Simulation summary

Task: estimate the DFT (PBEsol) result for the (11-20) surface of WRu in R-3m (8.3 Å film).
Answer: density of states within about 0.2 eV of the Fermi level 0.941 states/eV per atom

Task: estimate the r2SCAN meta-GGA result for LuNi2B2C in I4/mmm.
Answer: density of states within about 0.2 eV of the Fermi level 0.495 states/eV per atom

Q: What does DFT (PBEsol) give for the (111) surface plane of NiAg3 in Pm-3m (4.6 Å film) (remark: doubtful)?
A: The density of states within about 0.2 eV of the Fermi level is 0.714 states/eV per atom.

Task: estimate the optB88-vdW result for the (0001) surface of dhcp Pd in P63/mmc (6.8 Å film).
Answer: density of states within about 0.2 eV of the Fermi level 2.495 states/eV per atom

Q: What does LDA+SOC give for WReS4 in Cm?
A: The density of states within about 0.2 eV of the Fermi level is 0.418 states/eV per atom.

Q: What does optB88-vdW give for a film with its surfaces parallel to the (001) planes of Ta2VC3 (about 14 Å thick ({110} on the underlying cubic axes))?
A: The density of states within about 0.2 eV of the Fermi level is 0.608 states/eV per atom.

Q: What does DFT (PBE) give for a (111) film of Co (about 8 Å thick, with Pd for the outermost Co)?
A: The density of states within about 0.2 eV of the Fermi level is 0.920 states/eV per atom, the spin polarisation near the Fermi level is -55.88 % and the largest spin moment on one atom is 1.765 μB.

Q: What does DFT (PBEsol) give for the (0001) surface plane of Pt2Ga3 in P-3m1 (5.2 Å film)?
A: The density of states within about 0.2 eV of the Fermi level is 0.398 states/eV per atom.

Q: What does r2SCAN meta-GGA give for the (111) surface of CuNi3 in Pm-3m (10.1 Å film) (remark: doubtful)?
A: The density of states within about 0.2 eV of the Fermi level is 0.976 states/eV per atom and the spin polarisation near the Fermi level is -73.34 %.

Q: What does DFT (PBE) give for the (11-20) surface of WC-type NbN in P-6m2 (7.3 Å film)?
A: The density of states within about 0.2 eV of the Fermi level is 0.567 states/eV per atom.

Task: estimate the DFT (PBEsol) result for CSi3 in P3m1.
Answer: density of states within about 0.2 eV of the Fermi level 0.246 states/eV per atom and mean Fermi velocity 5.515 10⁵ m/s

Task: estimate the r2SCAN meta-GGA result for Ti2CSi in Pmc21.
Answer: density of states within about 0.2 eV of the Fermi level 0.226 states/eV per atom

Task: estimate the DFT-LDA result for the (100) surface of TaSiAs in P4/nmm (7.0 Å film).
Answer: density of states within about 0.2 eV of the Fermi level 0.618 states/eV per atom

Q: What does r2SCAN meta-GGA give for TiMoPt2Ni2 in Cm?
A: The density of states within about 0.2 eV of the Fermi level is 0.628 states/eV per atom.

Task: estimate the DFT (PBE) result for the (110) surface plane of ordered Zn0.5Cd0.5O in P4/mmm (11.5 Å film).
Answer: density of states within about 0.2 eV of the Fermi level 0.046 states/eV per atom

Q: What does DFT (PBEsol) give for the (11-20) surface plane of AgInSTe in R3m (5.9 Å film)?
A: The density of states within about 0.2 eV of the Fermi level is 0.627 states/eV per atom.

Task: estimate the DFT (PBEsol) result for the (001) surface of Ag in Fm-3m (10.1 Å film).
Answer: density of states within about 0.2 eV of the Fermi level 0.259 states/eV per atom

Q: What does DFT (PBEsol) give for the (11-20) surface of CoAl2 in P-3m1 (4.1 Å film)?
A: The density of states within about 0.2 eV of the Fermi level is 0.876 states/eV per atom, the spin polarisation near the Fermi level is -48.44 % and the largest spin moment on one atom is 1.359 μB.

Q: What does r2SCAN meta-GGA give for the (110) surface plane of Heusler ScAu2In (9.5 Å film)?
A: The density of states within about 0.2 eV of the Fermi level is 0.554 states/eV per atom.

Q: What does DFT-LDA give for the (001) surface plane of B20 NiSi (11.2 Å film)?
A: The density of states within about 0.2 eV of the Fermi level is 0.350 states/eV per atom.

Task: estimate the DFT (PBEsol) result for Sc4InGa in P-6m2.
Answer: density of states within about 0.2 eV of the Fermi level 1.335 states/eV per atom

Task: estimate the r2SCAN meta-GGA result for ω-Zr in P6/mmm.
Answer: density of states within about 0.2 eV of the Fermi level 0.892 states/eV per atom and mean Fermi velocity 3.439 10⁵ m/s

Q: What does r²SCAN+D3(BJ)-ATM give for the (10-10) surface plane of Pt2Al3 in P-3m1 (10.9 Å film)?
A: The density of states within about 0.2 eV of the Fermi level is 0.256 states/eV per atom.

Q: What does DFT (PBEsol) give for Nb2C in P-3m1?
A: The density of states within about 0.2 eV of the Fermi level is 0.501 states/eV per atom and the mean Fermi velocity is 3.056 10⁵ m/s.

Task: estimate the PBE+D3(BJ) result for the (311) surface plane of Au in Fm-3m (13.8 Å film).
Answer: density of states within about 0.2 eV of the Fermi level 0.298 states/eV per atom

Task: estimate the DFT (PBEsol) result for RhCuAl4 in I422.
Answer: density of states within about 0.2 eV of the Fermi level 0.380 states/eV per atom

Q: What does BLYP give for a film with its surfaces parallel to the (100) planes of MoPt (about 11 Å thick ({0001} on the underlying hexagonal axes), with Ti for the outermost Mo)?
A: The density of states within about 0.2 eV of the Fermi level is 1.111 states/eV per atom.

Q: What does WC give for the (10-10) surface plane of hcp Cu (13.1 Å film)?
A: The density of states within about 0.2 eV of the Fermi level is 0.358 states/eV per atom.

Q: What does DFT (PBE) give for the (001) surface of MnFeO2 in I41/amd (8.9 Å film)?
A: The density of states within about 0.2 eV of the Fermi level is 0.641 states/eV per atom, the spin polarisation near the Fermi level is -46.74 % and the largest spin moment on one atom is 4.151 μB.

Q: What does r²SCAN+rVV10 give for the (0001) surface plane of Mg3Au in P63/mmc (17.0 Å film) (remark: doubtful)?
A: The density of states within about 0.2 eV of the Fermi level is 0.329 states/eV per atom.

Task: estimate the DFT (PBEsol) result for the (010) surface plane of CuInTe2 in C2/m (8.3 Å film).
Answer: density of states within about 0.2 eV of the Fermi level 0.543 states/eV per atom

Task: estimate the DFT-LDA result for AgCuNiSn in F-43m.
Answer: density of states within about 0.2 eV of the Fermi level 0.412 states/eV per atom and mean Fermi velocity 8.074 10⁵ m/s